Formula  Space group  Method  Remark  net magnetic moment μ [μB/atom]
monoclinic Gd3Mg5Tl4  P2/m  DFT-LDA  -  0.00
rhombohedral KYS2  R-3m  DFT (PBE)  -  0.00
monoclinic NiFeOF3  C2/m  r2SCAN meta-GGA  -  0.50
orthorhombic EuMgF4  Cmcm  r2SCAN meta-GGA  the magnetic order is undecided  1.17
Y2Co3Al  P4332  r2SCAN meta-GGA  the magnetic order is undecided  0.57
monoclinic MnRh2Se4  C2/m  r²SCAN+rVV10  -  0.00
EuCl2·2H2O  C2/m  r²SCAN+rVV10  the magnetic order is undecided  0.78
tetragonal SrLa2Ga2O7  I4/mmm  PBE0  -  0.00
tetragonal AcAu2  I41/amd  r2SCAN meta-GGA  -  0.00
monoclinic AgVF7  P21  r²SCAN+U  -  0.02
Na2AsF5  P-1  r2SCAN meta-GGA  -  0.00
tetragonal germanium diiodide (GeI2)  P41212  r2SCAN meta-GGA  -  0.00
monoclinic copper sulfate (CuSO4)  P21/m  r2SCAN meta-GGA  -  0.00
cubic Ba2FeSbO6  Fm-3m  r²SCAN+U  -  0.00
orthorhombic Rb7Mn8F23  Amm2  r²SCAN+U  -  0.00
orthorhombic Rb2O3(ClO4)  Amm2  HSE06 hybrid DFT  -  0.10
monoclinic NbReO6  P21/m  r2SCAN meta-GGA  -  0.00
CaNiSi3  Cmmm  r2SCAN meta-GGA  -  0.00
tetragonal KVN2  I-42d  DFT (PBE)  -  0.00
orthorhombic LuMn2  Cmcm  r2SCAN meta-GGA  -  0.00
hexagonal AlTaN2  P63/mmc  r2SCAN meta-GGA  -  0.00
KFe2S4  I4/m  r²SCAN+rVV10  -  0.00
cubic Ag4Mn3O8  P4132  r²SCAN+U  the magnetic order is undecided  0.60
orthorhombic lithium tetrafluoroborate (LiBF4)  Cmcm  HSE06 hybrid DFT  -  0.00
triclinic CaMnCo3B4  P-1  r2SCAN meta-GGA  -  0.00
triclinic SrRhF7  P-1  r2SCAN meta-GGA  -  0.00
rhombohedral AgAsO3  R-3  r²SCANh  -  0.00
KMgAlF6  Imma  r2SCAN meta-GGA  -  0.00
monoclinic PaOBrF2  C2/m  r²SCAN+rVV10  -  0.00
monoclinic Li2PdF6  C2/m  r²SCAN+rVV10  -  0.00
orthorhombic Li2Nd2Si3  Cmcm  DFT (PBE)  4f moments left out  0.00
orthorhombic NbNiAs  Pnma  r2SCAN meta-GGA  -  0.00